{"compound": "rhombohedral Cd4 O5 Zn1", "space_group": "R3m", "system": "under 8 GPa", "method": "DFT-PBEsol", "volume [Å³/atom]": 14.4}
{"compound": "orthorhombic Au1 Ba2 In4 Li1", "space_group": "Amm2", "method": "DFT-HSE06", "volume [Å³/atom]": 29.3}